First-principles data

r2SCAN meta-GGA run on hexagonal Hf₃NiRh₂Al₃ (space group P-62m) finished: λ at the reflectance dip = 600 nm, dip reflectivity R_dip = 50 %
r2SCAN meta-GGA run on tetragonal ScNb₄Ru₅ (space group P4/mmm) finished: λ at the reflectance dip = 720 nm, dip reflectivity R_dip = 51 %